Computed values

Compound	System	Method	Remark	Thickness below which it is more stable than the wurtzite (P63mc) phase (at that phase's density) [nm]
free film of layered hexagonal (P63/mmc) ZnO	bare, from bulk and surface energies alone	LDA on r2SCAN+rVV10 geometries	the same calculation in r2SCAN+rVV10 missed its lab check; rough under about 2 nm	1.2